First-principles data

| crystal | space group | method | remark | ρ_calc [g/cm³] |
|---|---|---|---|---|
| Ba6Mo3O14 | P3 | r2SCAN+U | - | 5.28 |
| FeGa₂TeO₈ | Cmmm, No. 65 | r2SCAN+U | - | 6.05 |
| Fe3Ni | P4/mmm | r²SCAN | elastically unstable | 8.10 |
| AlCr₃VTe₈ (aluminum chromium vanadium telluride) | R3m, No. 160 | r2SCAN+rVV10 | - | 5.96 |
| intermetallic CaLa₂Ag₂ | P4/mbm, No. 127 | r²SCAN | elastically unstable | 5.85 |
| SrLaTiO₄ (strontium lanthanum titanium oxide) | Aem2, No. 39 | r2SCAN+U | - | 5.72 |
| Ba₄CaTi₅O₁₅ (barium calcium titanium oxide) | P4/mmm, No. 123 | r²SCAN | - | 5.69 |
| C₈H₇KS₂ | P2₁/c, No. 14 | r2SCAN+rVV10 | - | 1.52 |
| CuMg₂Nb₂O₈ (copper magnesium niobium oxide) | C2/c, No. 15 | r²SCAN | elastically unstable | 4.92 |
| Sr₂Ni₃PdSb₄ (strontium nickel palladium antimonide) | P4̄m2, No. 115 | r²SCAN | - | 7.37 |
| AgGe₂TeSe₂ | Cmc2₁, No. 36 | r2SCAN+rVV10 | - | 5.67 |
| Ge₃As₂Se₆ | R3̄m, No. 166 | r2SCAN+rVV10 | - | 5.67 |
| Fe3Ni4 | I4/mmm | r²SCAN | elastically unstable | 8.53 |
| intermetallic Y₄Ir₃Au | P4/mmm, No. 123 | r²SCAN | - | 11.3 |
| Y₂Bi₂O₇ (yttrium bismuth oxide) | Cm, No. 8 | r²SCAN | - | 7.40 |
| InSb3S6 | P21/m | r2SCAN+rVV10 | - | 4.04 |
| AgV4Se8 | C2/m | r²SCAN | - | 5.60 |
| Ag₂AlGeS₄ | I4̄, No. 82 | r²SCAN | - | 4.11 |
| AgBi₂F₁₁ (silver bismuth fluoride) | Ibam, No. 72 | r²SCAN | - | 5.56 |
| Ca2Cu4GeSb3 | P-4m2 | r²SCAN | - | 6.31 |
| intermetallic Ti₂MoGa₂ | P4/mbm, No. 127 | r²SCAN | elastically unstable | 7.02 |
| Pd4Zn3 | R-3 | r²SCAN | elastically unstable | 10.5 |
| Y₃W₂N₆ (yttrium tungsten nitride) | I4/mmm, No. 139 | r²SCAN | - | 8.27 |
| intermetallic EuPd₂Bi₂ | P4/nmm, No. 129 | r2SCAN+rVV10 | - | 10.6 |